| Compound | Symmetry | System | Functional | Remark | Highest phonon wavenumber at q = 0 (without LO–TO splitting) [cm-1] |
|---|---|---|---|---|---|
| hexagonal TiSiO4 | P-6m2, #187 | ε = +1% along [11-20], all other strain components zero | PBE | without LO-TO splitting | 1151 |
| hexagonal CdSe | - | (11-20) plane strained biaxially by +1.6%, remaining dimensions unchanged | bond-order (force field) | without LO-TO splitting | 218 |
| PdGe | P63/mmc | - | r2SCAN | without LO-TO splitting | 187 |
| trigonal Ga2CS | P3m1, #156 | under biaxial strain of +1% in the (0001) plane | LDA | without LO-TO splitting | 640 |
| rhombohedral BiAgS2 | R-3m, #166 | - | PBEsol | without LO-TO splitting | 250 |
| trigonal ordered Ga0.5Al0.5N | P3m1, #156 | - | r2SCAN | without LO-TO splitting | 720 |
| orthorhombic Sn3HfO8 | C222, #21 | cell parameters taken from HfTi3O8 | PBEsol | without LO-TO splitting | 950 |
| monoclinic CdAl3Mg10 | Cm, #8 | - | PET-MAD-S 1.6 (machine-learned potential) | without LO-TO splitting | 316 |